With HSE06 on r2SCAN geometries, we obtain for an O atom (bonded to 3 In and 1 Zn at 1.96 to 2.31 Å) in amorphous In-Ga-Zn oxide (In:Ga:Zn = 3:1:2) (defect-free, quenched sample 6) (remark: such values missed their lab check; a learned potential made the glass) a ¹⁷O quadrupole coupling constant (C_Q) of 2.53 MHz.
Calculations on an O atom (neighbours Ga at 1.89 Å (which has 4 O), Ga at 1.94 Å (5 O), Zn at 1.99 Å (3 O), Zn at 2.18 Å (4 O); 2.5 Å from the defect) at an O vacancy (charge 0; the missing O was bonded to 1 Ga and 3 Zn; nearest metals Zn at 1.5 Å, Ga at 1.7 Å, Zn at 1.8 Å, Zn at 2.5 Å and Ga at 3.3 Å) in amorphous Ga-Zn oxide (Ga:Zn = 1:1) with HSE06 on r2SCAN geometries (remark: such values missed their lab check; a learned potential made the glass) yield a ¹⁷O quadrupole coupling constant (C_Q) of 2.78 MHz and an asymmetry ηQ of the quadrupole coupling tensor of 0.52.
Calculations on an O atom (bonded to 2 In and 2 Ga; 3.66 Å from the defect) at an O vacancy holding one H (charge +1; as H on metal; the missing O was bonded to 3 In and 1 Ga; nearest metals In at 1.9 Å, In at 2.1 Å, Ga at 2.4 Å, In at 2.4 Å and Ga at 3.3 Å) in a-InGaZnO₄ with r2SCAN (remark: such values missed their lab check; a learned potential made the glass; includes a lasting rearrangement of the glass) yield a ¹⁷O quadrupole coupling constant (C_Q) of -1.41 MHz and an asymmetry ηQ of the quadrupole coupling tensor of 0.78.
With r2SCAN, we obtain for an O atom (bonded to 2 In and 1 Ga; 3.82 Å from the defect) at an O vacancy holding one H (charge +1; as H on metal; the missing O was bonded to 1 In and 2 Ga; nearest metals Ga at 2.1 Å, In at 2.3 Å, Ga at 2.7 Å, Ga at 3.3 Å and In at 3.5 Å) in amorphous indium-gallium oxide (3:1 In:Ga) (remark: such values missed their lab check; a learned potential made the glass) a ¹⁷O quadrupole coupling constant (C_Q) of 5.77 MHz and an asymmetry ηQ of the quadrupole coupling tensor of 0.22.
Calculations on an O atom (bonded to 3 In and 1 Ga; 2.97 Å from the defect) at an O vacancy holding two H (charge 0; as two H on metals; the missing O was bonded to 2 In and 2 Zn; nearest metals Zn at 1.9 Å, In at 2.2 Å, Zn at 2.5 Å, In at 2.5 Å and Zn at 3.0 Å) in In-Ga-Zn oxide (amorphous, 3:1:1 metal atomic ratio) with LAK on r2SCAN geometries (remark: such values missed their lab check; a learned potential made the glass) yield a ¹⁷O quadrupole coupling constant (C_Q) of -1.22 MHz.
Calculations on an O atom (bonded to 1 In, 1 Ga and 1 Zn; 3.43 Å from the defect) at interstitial H (charge -1; as H on metal; nearest metals Ga at 1.6 Å, In at 2.4 Å, Zn at 2.9 Å, Ga at 2.9 Å and Ga at 3.0 Å) in In-Ga-Zn oxide (amorphous, 1:3:6 metal atomic ratio) with LAK on r2SCAN geometries (remark: such values missed their lab check; a learned potential made the glass; usually not the lowest form at this charge) yield a ¹⁷O quadrupole coupling constant (C_Q) of 5.48 MHz.
With LAK on r2SCAN geometries, we obtain for an O atom (bonded to 1 Ga and 2 Zn; 3.57 Å from the defect) at interstitial H (charge -1; as a hydroxyl; nearest metals Ga at 2.3 Å, Zn at 2.4 Å, Ga at 2.7 Å, Ga at 2.8 Å and Zn at 2.9 Å) in amorphous gallium-zinc oxide (1:2 Ga:Zn) (remark: such values missed their lab check; a learned potential made the glass; metals trap two of the electrons, and in HSE06 such forms are almost never as stable as charge +1) a ¹⁷O quadrupole coupling constant (C_Q) of 4.08 MHz.
Calculations on an O atom (bonded to 3 In and 1 Ga; 3.23 Å from the defect) at an O vacancy (charge 0; the missing O was bonded to 3 In and 1 Zn; nearest metals In at 1.9 Å, In at 2.0 Å, In at 2.4 Å, Zn at 2.7 Å and Ga at 3.6 Å) in In-Ga-Zn oxide (amorphous, 4:1:1 metal atomic ratio) with LAK on r2SCAN geometries (remark: such values missed their lab check; a learned potential made the glass; it may ionize in a larger cell) yield a ¹⁷O quadrupole coupling constant (C_Q) of -2.00 MHz.
With LAK on r2SCAN geometries, we obtain for an O atom (bonded to 3 In and 1 Zn at 2.11 to 2.24 Å) in In-Ga-Zn oxide (amorphous, 10:1:1 metal atomic ratio) (melt-quench model no. 1, without defects) (remark: such values missed their lab check; a learned potential made the glass) a ¹⁷O quadrupole coupling constant (C_Q) of 3.21 MHz.
With LAK on r2SCAN geometries, we obtain for an O atom (bonded to 2 Ga and 1 Zn at 1.83 to 1.95 Å) in In-Ga-Zn oxide (amorphous, 1:2:1 metal atomic ratio) (melt-quench model no. 2, without defects) (remark: such values missed their lab check; a learned potential made the glass) a ¹⁷O quadrupole coupling constant (C_Q) of 3.55 MHz.
With HSE06 on r2SCAN geometries, we obtain for an O atom (bonded to 2 In and 2 Zn; 3.01 Å from the defect) at an O vacancy (charge 0; the missing O was bonded to 2 In and 2 Zn; nearest metals In at 1.4 Å, Zn at 2.1 Å, In at 2.7 Å, Zn at 3.2 Å and Zn at 3.3 Å) in amorphous indium-zinc oxide (1:3 In:Zn) (remark: such values missed their lab check; a learned potential made the glass; includes a lasting rearrangement of the glass) a ¹⁷O quadrupole coupling constant (C_Q) of 3.86 MHz.
Calculations on an O atom (bonded to 3 In; to 2 In and 1 Zn without the defect; 2.00 Å from the defect) at an O vacancy (charge +2; the missing O was bonded to 2 In and 2 Zn; nearest metals In at 2.0 Å, In at 2.2 Å, Zn at 2.7 Å, Zn at 3.2 Å and Zn at 3.7 Å) in In-Ga-Zn oxide (amorphous, 1:3:2 metal atomic ratio) with HSE06 on r2SCAN geometries (remark: such values missed their lab check; a learned potential made the glass) yield a ¹⁷O quadrupole coupling constant (C_Q) of 7.50 MHz.